Simulation summary

GaSnTaO6 in P-31c by r²SCAN → dE_g/dP 24.4 meV/GPa, calculated volumetric deformation potential of the energy gap -5.24 eV, bulk modulus 214 GPa
La3Cu11 in No. 71 by r²SCAN → La 5d PDOS at E_F (states/eV/La atom) 0.77, La 4f PDOS at E_F (states/eV/La atom) 0.087, Cu 3d PDOS at E_F (states/eV/Cu atom) 0.067
TiRuIrAl in No. 216 by r²SCAN → average volume per atom 13.9 A^3/atom
LaSn5 in No. 71 by r²SCAN → interband contribution to ε_2 at 3 eV 16, interband contribution to ε_2 at 5 eV 5.8
NbFe2Ir in No. 123 by r²SCAN → electron occupation of the 4d subshell per niobium atom 4.4, occupied Nb 4d band center relative to the Fermi level -2.92 eV, electron occupation of the 3d subshell per iron atom 6.7, occupied Fe 3d band center relative to the Fermi level -2.64 eV, electron occupation of the 5d subshell per iridium atom 8.0, occupied Ir 5d band center relative to the Fermi level -3.56 eV
C15H11IO2S in No. 2 by r²SCAN+rVV10 → sulfur electric field gradient (V_zz) -19.6 ×10²¹ V/m², quadrupole asymmetry parameter for sulfur 0.21, magnitude of the S quadrupole coupling constant 32.9 MHz, position of the highest-frequency peak in the sulfur NQR spectrum 16.6 MHz, iodine electric field gradient (V_zz) 108 ×10²¹ V/m², quadrupole asymmetry parameter for iodine 0.07
Na4SbI in No. 141 by r²SCAN+rVV10 → electron occupation of the 5s subshell per antimony atom 1.7, occupied Sb 5s band center relative to the valence band maximum -7.55 eV, electron occupation of the 5p subshell per antimony atom 4.8, occupied Sb 5p band center relative to the valence band maximum -0.57 eV, electron occupation of the 5p subshell per iodine atom 5.7, occupied I 5p band center relative to the valence band maximum -3.87 eV
K4As2O7 in No. 15 by r²SCAN shifted to the HSE06 gap → direct absorption edge (α = 1 μm⁻¹) 6.16 eV, calculated absorption onset relative to the band gap 0.68 eV, direct absorption edge (α = 10 μm⁻¹) 6.63 eV, optical absorption coefficient for vertical transitions at a wavelength of 589 nm 0.00 per μm, ideal solar cell efficiency η (thickness L = 0.5 μm, direct absorption) 0.0 %
La2Ni3CuAs4 in No. 115 by r²SCAN → 450 nm reflectance 45 %, 550 nm reflectance 47 %, 633 nm reflectance 44 %, 650 nm reflectance 44 %
Ti3Mo2Pt in No. 123 by r²SCAN → 450 nm reflectance 49 %, 550 nm reflectance 58 %, 633 nm reflectance 63 %, 650 nm reflectance 64 %
BaBOF3 in No. 14 by r²SCAN → bulk modulus 54 GPa
LiBiHgF6 in No. 163 by r²SCAN → average volume per atom 14.5 A^3/atom
Mg3Pd2Ga9 in No. 71 by r²SCAN → shear modulus 33.9 GPa, E-modulus 89.6 GPa, Poisson's ratio 0.32, ρ 6.36 g/cc, bulk modulus 82.8 GPa, universal anisotropic index 0.33
ErAgPb in No. 189 by r²SCAN → 450 nm reflectance 55 %, 550 nm reflectance 53 %, 633 nm reflectance 49 %, 650 nm reflectance 49 %
Sr3CaI8 in No. 166 by r²SCAN+rVV10 → energy above the convex hull 14 meV per atom, atomization energy per atom 3.55 eV atom⁻¹, ρ 4.12 g/cc, formation energy with SOC -1.888 eV atom⁻¹
Sc2ZrNi4Ge2Si2 in Immm by r²SCAN → interband contribution to ε_2 at 0.5 eV 32, interband contribution to ε_2 at 0.75 eV 21, interband contribution to ε_2 at 1 eV 29, interband contribution to ε_2 at 1.25 eV 28, interband contribution to ε_2 at 1.5 eV 23, interband contribution to ε_2 at 2 eV 18
CaZrS3 in No. 62 by r²SCAN → electron effective mass 1.60 m0
C24H12I4N2 in No. 2 by r²SCAN+rVV10 → energy separation between the two highest valence bands 0.18 eV
Ba3Mn2V4O14F2 in No. 12 by r²SCAN+U → hole effective mass along the b axis 24 m0
TiTa3Ge2C2 in P3m1 by r²SCAN → DOS at E_F with SOC 0.43 per eV per atom
BiFeCr2O8 in No. 12 by r²SCAN+U → C44 120 GPa, C55 82.8 GPa, C66 34.5 GPa, C15 3.7 GPa, C25 -2.5 GPa, C35 -1.4 GPa
Ba3Rh2HfO9 in No. 164 by r²SCAN → electron occupation of the 5p subshell per barium atom 5.9, occupied Ba 5p band center relative to the Fermi level -11.35 eV, electron occupation of the 4d subshell per rhodium atom 7.0, occupied Rh 4d band center relative to the Fermi level -3.68 eV, electron occupation of the 5d subshell per hafnium atom 1.9, occupied Hf 5d band center relative to the Fermi level -4.23 eV
KRa2Ni2F9 in No. 160 by r²SCAN+U → ΔE to next VB (same spin) 0.00 eV, splitting between the highest spin-up and highest spin-down valence states 0.07 eV
Y2Rh3Al9 in C2/c by r²SCAN → ΔH_f -0.89 eV atom⁻¹